Simulation summary

Within PBEsol, ScZrTiAl (P4/nmm) is found to have a lowest optical phonon frequency at Γ (imaginary shown as negative) of 122.6 cm^-1.